Computed values

formula, symmetry, method, remark, result
SrO, P6₃/mmc, rigid-ion Morse (force field), -, lowest optical phonon at the zone centre (negative if imaginary) 96.81 cm⁻¹
Sr2LaFeO6, Fm-3m, PBEsol, not the ground state, lowest optical phonon at the zone centre (negative if imaginary) -162.7 cm⁻¹
SnGe₅SiC, Pm, PBEsol, -, computed band gap 0.00 eV
TaMnIrNi, Pmmm, r²SCAN+rVV10, -, volume 13.6 Å³ per atom
KBiHf₂O₆, P4mm, HSE06, without LO-TO splitting, highest zone-center phonon frequency 794 cm⁻¹
AgErTe₂, R3̄m, HISS, doubtful, computed band gap 1.94 eV
LaRh2B2C, I4/mmm, r²SCAN+rVV10, -, formation energy -0.68 eV per atom
Zr₂MgIn, Pmmm, r²SCAN, -, "density of states within about 0.2 eV of the Fermi level 0.734 states/eV per atom; mean Fermi velocity 3.491 10⁵ m/s; Drude plasma energy (mean over directions) 3.786 eV; resistivity times mean free path, ρλ (mean over directions) 15.35 10⁻¹⁶ Ω m²"
CdZnSi2Sb4, I-4, HSE06, -, density 5.177 g/cm³; mean distance to the nearest neighbour 2.623 Å; lattice constant a 6.206 Å; lattice constant c 12.01 Å; mean distance from Sb to its 4 nearest neighbours 2.661 Å
Ti2W2C3, I4/mmm, HSE06, doubtful: it includes the strain energy of another functional's geometry, formation energy -0.42 eV per atom
V₄ZnSnC₂, P6̄m2, HSE06, -, volume 12.4 Å³ per atom
Mo₃TiC₂Sn₂, P3m1, TM, -, formation energy -0.33 eV per atom